First-principles data

crystal & case & functional & remark & harmonic wavenumber [cm-1] \\
\hline
α-cristobalite SiO$_2$(101) with a single-silanol density of 4.9 nm⁻² & band of the torsion of OH bonded to Si (one mode per cell) at the reacting site before the step Zn-O-H* + HfCl4 → Zn-O-HfCl3* + HCl (earlier: ZnMe2 binds at O-H and loses Me as CH4, then H2O replaces the grafted group's Me with OH, releasing CH4), supercell cross-section 1.6 nm² & PBEsol & such values missed their lab check in r2SCAN+rVV10 & 1021 \\